| Compound | Space group | System | Theory | Remark | Result |
|---|---|---|---|---|---|
| Fe$_6$Co | #139 | (001) facet, thickness t = 9.8 Å | BEEF-vdW | - | mean density of states in a window of roughly ±0.2 eV centred on E$_F$ 0.776 states/eV per atom; degree of spin polarisation around E$_F$ -52.54 %; largest atomic spin magnetic moment 2.900 μ_B |
| ZrTaC$_2$ | #12 | (010) facet, thickness t = 8.0 Å | PBEsol | - | mean density of states in a window of roughly ±0.2 eV centred on E$_F$ 0.359 states/eV per atom |
| Sr$_2$Au$_2$Bi | #65 | (110) facet, thickness t = 13.5 Å | r2SCAN | - | mean density of states in a window of roughly ±0.2 eV centred on E$_F$ 0.289 states/eV per atom |
| LaPtGe$_2$ | #63 | (001) facet, thickness t = 4.4 Å | r2SCAN | - | mean density of states in a window of roughly ±0.2 eV centred on E$_F$ 0.856 states/eV per atom |
| ZrTa$_2$NbN$_4$ | #187 | (11-20) facet, thickness t = 6.0 Å | r2SCAN | - | mean density of states in a window of roughly ±0.2 eV centred on E$_F$ 0.513 states/eV per atom |
| PtAuGa$_2$ | #26 | (110) facet, thickness t = 9.3 Å | r²SCAN+SOC | - | mean density of states in a window of roughly ±0.2 eV centred on E$_F$ 0.279 states/eV per atom |
| Pd8ZnIn2 | - | (110) film, about 12 Å thick (on the ordered crystal's own axes) | HISS | - | mean density of states in a window of roughly ±0.2 eV centred on E$_F$ 0.257 states/eV per atom |
| CsCuAs | #12 | - | LDA | - | mean density of states in a window of roughly ±0.2 eV centred on E$_F$ 0.734 states/eV per atom |
| La2Pd2SiAs | P-6m2 | (11-20) surface, 6.4 Å film | HSE06 | - | mean density of states in a window of roughly ±0.2 eV centred on E$_F$ 0.474 states/eV per atom |
| Mn$_3$Fe$_2$Co | #35 | - | r2SCAN | doubtful: it relaxed to a cell whose proportions differ from the given one's by over 8% | mean density of states in a window of roughly ±0.2 eV centred on E$_F$ 0.753 states/eV per atom; degree of spin polarisation around E$_F$ -60.96 %; largest atomic spin magnetic moment 3.723 μ_B |
| Y$_5$IrZn$_4$ | #123 | (110) facet, thickness t = 7.4 Å | LDA | - | mean density of states in a window of roughly ±0.2 eV centred on E$_F$ 0.880 states/eV per atom |
| Nb$_4$W$_5$Mo | #123 | (101) facet, thickness t = 12.5 Å | r2SCAN | - | mean density of states in a window of roughly ±0.2 eV centred on E$_F$ 0.771 states/eV per atom |
| PuRh$_3$ | #221 | (111) facet, thickness t = 4.5 Å | LDA (VWN) | - | mean density of states in a window of roughly ±0.2 eV centred on E$_F$ 4.319 states/eV per atom |
| MgRhSi$_2$ | #63 | (010) facet, thickness t = 17.9 Å | LDA | - | mean density of states in a window of roughly ±0.2 eV centred on E$_F$ 0.250 states/eV per atom |
| Ta$_4$CN$_3$ | #187 | (11-20) facet, thickness t = 5.9 Å | HSE06 | doubtful | mean density of states in a window of roughly ±0.2 eV centred on E$_F$ 0.386 states/eV per atom |
| Co4ZnGa3 | P4/mmm | (110) surface, 10.0 Å film | HSE06 | - | mean density of states in a window of roughly ±0.2 eV centred on E$_F$ 0.348 states/eV per atom |
| Ta$_2$PtPd$_4$ | #12 | (100) facet, thickness t = 4.4 Å | r2SCAN | doubtful | mean density of states in a window of roughly ±0.2 eV centred on E$_F$ 0.554 states/eV per atom |
| CaIn$_2$Ir$_4$Ge$_4$ | #121 | (001) facet, thickness t = 13.1 Å | PBEsol | - | mean density of states in a window of roughly ±0.2 eV centred on E$_F$ 0.426 states/eV per atom |
| MAX-phase Ti$_2$GaC | - | (11-20) facet, thickness t = 4.6 Å | HSE06 | - | mean density of states in a window of roughly ±0.2 eV centred on E$_F$ 0.442 states/eV per atom |
| RhPd$_4$Zn$_5$ | #123 | (101) facet, thickness t = 5.9 Å | HISS | - | mean density of states in a window of roughly ±0.2 eV centred on E$_F$ 0.260 states/eV per atom |
| WMoRu6 | P-3m1 | (0001) surface, 8.6 Å film | r2SCAN | - | mean density of states in a window of roughly ±0.2 eV centred on E$_F$ 0.966 states/eV per atom |
| CaPdCd | #62 | (010) facet, thickness t = 8.6 Å | HSE06 | doubtful | mean density of states in a window of roughly ±0.2 eV centred on E$_F$ 0.409 states/eV per atom |
| Ag4In | R-3m | (10-11) surface, 5.1 Å film | HSE06 | - | mean density of states in a window of roughly ±0.2 eV centred on E$_F$ 0.262 states/eV per atom |
| Hf3TiPd2 | P4mm | - | HSEsol | - | mean density of states in a window of roughly ±0.2 eV centred on E$_F$ 0.496 states/eV per atom |
| LaSc$_5$Zn$_4$ | #123 | - | BEEF-vdW | - | mean density of states in a window of roughly ±0.2 eV centred on E$_F$ 1.123 states/eV per atom |
| AuAg$_4$In | #12 | (100) facet, thickness t = 8.7 Å | HSE06 | - | mean density of states in a window of roughly ±0.2 eV centred on E$_F$ 0.250 states/eV per atom |
| Ca$_3$La$_4$ | - | slab model of the (101) surface, ~11 Å thick ({771} of the parent cubic lattice), outermost Ca replaced by Sr | BLYP | - | mean density of states in a window of roughly ±0.2 eV centred on E$_F$ 1.396 states/eV per atom |
| MgZr2 | - | (10-11) film, about 14 Å thick, with In for the outermost Mg | HSE06 | - | mean density of states in a window of roughly ±0.2 eV centred on E$_F$ 0.779 states/eV per atom |
| Ti3V2N4 | C2/m | - | HSE06 | - | mean density of states in a window of roughly ±0.2 eV centred on E$_F$ 0.169 states/eV per atom |
| La$_2$Ir | #164 | (10-10) facet, thickness t = 14.6 Å | PBEsol | - | mean density of states in a window of roughly ±0.2 eV centred on E$_F$ 1.033 states/eV per atom |
| Ta3NbC2N2 | P-6m2 | (11-20) surface, 6.0 Å film | N12 | - | mean density of states in a window of roughly ±0.2 eV centred on E$_F$ 0.637 states/eV per atom |
| molybdenum diarsenide (MoAs$_2$) | #12 | (010) facet, thickness t = 4.9 Å | r2SCAN | - | mean density of states in a window of roughly ±0.2 eV centred on E$_F$ 0.591 states/eV per atom |